crystal & symmetry & case & functional & remark & result \\
\hline
hydroxylated α-Al2O3(0001), with 15.3 bridging OH per nm² & - & N atom (in C6H18N3Zr; bonded to 2 C and Zr; one of 3 alike) of the adsorbed product of the step O-H* + Zr(NMe2)4 → O-Zr(NMe2)3* + HNMe2, coverage 0.73 per nm² & r2SCAN ΔSCF on r2SCAN+rVV10 geometries & not checked against measurements; the product may have lower forms & core-level N 1s binding-energy shift (relative to N bonded to 2 C and Zr in gaseous Zr(NMe2)4) -1.47 eV; initial-state part of the N 1s shift (relative to N bonded to 2 C and Zr in gaseous Zr(NMe2)4) -0.75 eV; final-state (screening) part of the N 1s shift (relative to N bonded to 2 C and Zr in gaseous Zr(NMe2)4) -0.72 eV \\
clean ($\bar{1}$11)-oriented monoclinic ZrO$_2$ surface & - & N atom (bonded to 2 H and C, and to Zr of the surface; donating an H bond to O) of intact adsorbed aniline, coverage 0.75 per nm² & r2SCAN ΔSCF on r2SCAN+rVV10 geometries & not checked against measurements & core-level N 1s binding-energy shift (relative to N bonded to 2 H and C in gaseous aniline) 0.00 eV; initial-state part of the N 1s shift (relative to N bonded to 2 H and C in gaseous aniline) 1.42 eV; final-state (screening) part of the N 1s shift (relative to N bonded to 2 H and C in gaseous aniline) -1.42 eV \\
pristine anatase TiO$_2$(101) & - & N atom (in C6H18HfN3; bonded to 2 C and Hf, and to Ti of the surface; one of 2 alike) of the adsorbed product of the step Hf(NMe2)4 → Hf(NMe2)3* + NMe2*, coverage 0.86 per nm² & HSE06 ΔSCF on r2SCAN+rVV10 geometries & not checked against measurements; the product may have lower forms & core-level N 1s binding-energy shift (relative to N bonded to 2 C and Hf in gaseous Hf(NMe2)4) 0.57 eV \\
dried amorphous SiO$_2$ surface with strained, exposed Si and a free OH density of 1.4 nm⁻² & - & N atom (in C9H17N2Zr; bonded to 2 C and Zr; N-C 1.44 to 1.46 Å, N-Zr 2.05 Å) of reacted ZrCp(NMe2)3 (split into C9H17N2Zr (on O) and C2H6N (on Si)), coverage 0.69 per nm² & PBEsol ΔSCF on r2SCAN+rVV10 geometries & not checked against measurements; one small patch, and a learned potential made the glass; the surface is metastable, as it has a lower form; other products may be lower & core-level N 1s binding-energy shift (relative to N bonded to 2 C and Zr in gaseous ZrCp(NMe2)3) 0.28 eV \\
GaN capped with Si$_3$N$_4$ on its polar surfaces & - & N atom (bonded to 2 Si at 1.60 to 1.62 Å with an angle of 144°; 2.8 Å from the defect's centre; 3.5 Å into the amorphous Si3N4 from the interface at the Ga face (0001) of GaN) at an N vacancy (charge -1; 5.1 Å into the amorphous Si3N4 from the interface at the Ga face (0001) of GaN) in a stack & HSE06 ΔSCF & atoms' shifts narrowly missed their lab check; one small model of the interface; includes a wider rearrangement of the stack & core-level N 1s binding-energy shift (relative to the same atom without the defect) -2.67 eV \\
β-silicon nitride & P6$_3$/m & substitutional O on the N site neighboring a vacancy on the N sublattice, charge 0, on the N site with 3 Si at 1.73 Å and the N site with 3 Si at 1.73 to 1.74 Å, atom: N with 3 Si at 1.71 to 1.72 Å, 3.1 Å from the defect & HSE06 ΔSCF on r2SCAN geometries & such values missed their lab check & core-level N 1s binding-energy shift (relative to the same site in the perfect crystal) -0.58 eV; core-level N 1s binding-energy shift (relative to the mean over N's sites in the perfect crystal) -0.47 eV \\
Ru(0001), with a full layer of H in fcc hollows & - & N atom (in C8H25MoN4; bonded to H, 2 C and Mo) of reacted Mo(NMe2)4 (turned into C8H25MoN4 (with H from the slab, on Ru)), coverage 0.99 per nm² & r2SCAN ΔSCF on r2SCAN+rVV10 geometries & not checked against measurements; other products may be lower & core-level N 1s binding-energy shift (relative to N bonded to 2 C and Mo in gaseous Mo(NMe2)4, after adding the adsorbate-free surface's work function) 1.52 eV; initial-state part of the N 1s shift (relative to N bonded to 2 C and Mo in gaseous Mo(NMe2)4, after adding the adsorbate-free surface's work function) 2.69 eV; final-state (screening) part of the N 1s shift (relative to N bonded to 2 C and Mo in gaseous Mo(NMe2)4, after adding the adsorbate-free surface's work function) -1.17 eV \\
clean C54-TiSi$_2$(001) slab & - & N atom (bonded to 2 C and Si) of intact adsorbed SiMe2(NMe2)2, coverage 0.64 per nm² & RPBE ΔSCF on r2SCAN+rVV10 geometries & not checked against measurements; the thin slab distorts; the surface is metastable, as it has a lower form; the hole is probably overscreened in this small cell & core-level N 1s binding-energy shift (relative to N bonded to 2 C and Si in gaseous SiMe2(NMe2)2, after adding the adsorbate-free surface's work function) -0.42 eV \\